Simulation summary

amorphous InGaZnO4 quenched at 3 K/ps, H atom (neighbours Zn at 1.66 Å (which has 3 O), In at 2.13 Å (4 O); nearest O at 2.61 and 2.68 Å) at an O vacancy holding two H (charge 0; as two H on metals; the missing O was bonded to 3 In and 1 Zn; nearest metals Zn at 1.9 Å, In at 2.2 Å, In at 2.2 Å, In at 2.3 Å and Ga at 3.1 Å) by r²SCAN (remark: such values missed their lab check, which had only other elements; a learned potential made the glass) -> quadrupole coupling C_Q of ²H 0.058 MHz, field-gradient asymmetry η 0.16